Simulation summary

compound, symmetry, system, functional, substitution energy E_sub [eV]
monoclinic Mg2Zn3Se2Te3, No. 8, "Zn-site In (site 1 of 3), 1-in-9 replacement", MACE-MPA-0 (machine-learned potential), 0.66
orthorhombic La2Ir3RhSi4, No. 21, "Si-site In (next to 4 Ir and 1 Si), 1-in-12 replacement", PBEsol, 2.02